PBE+D3(BJ) predicts that a sheet of BiTaSe4 (Cm) (2 layers) has an electronic DOS in a window of about ±0.2 eV centered on the Fermi energy of 0.274 states/eV per atom.
DFT (PBEsol) gives thortveitite-type Cd2As2O7 (C2/m) a heat of formation of -1.21 eV/atom.
HSE03 gives Sc2GaAl3N6 (C2/m) a theoretical smallest direct gap of 2.798 eV.
DFT (PBEsol) gives the (11$\bar{2}$0) YAlO$_3$ surface (No. 167) (film 10.5 angstroms in thickness) an ionization potential of 6.59 eV.
DFT (PBEsol) gives the (010) surface of PtNiGe2 (P21/m) (5.4 Å film) a mean distance to the closest neighbouring atom of 2.357 Å, a slab thickness between the outermost nuclei of 3.576 Å and a minimum nearest-neighbour distance of 2.297 Å.
HSE06 hybrid DFT predicts that Lu$_4$AlNbO$_{10}$ (No. 9) has a theoretical widest band gap in the vicinity of the Fermi level of 5.073 eV and a theoretical ε(lowest unoccupied) − ε(highest occupied) of 5.073 eV.
DFT (PBEsol) predicts that Ta$_2$AgAl$_5$ (No. 123) has an electronic DOS in a window of about ±0.4 eV centered on the Fermi energy of 0.530 states/eV per atom.
DFT (PBEsol) gives the (010) RbCuBr$_3$ surface (No. 60) (film 12.2 angstroms in thickness) (remark: not the ground state) a mean distance to the closest neighbouring atom of 2.642 Å, a slab thickness between the outermost nuclei of 9.845 Å and a minimum nearest-neighbour distance of 2.446 Å.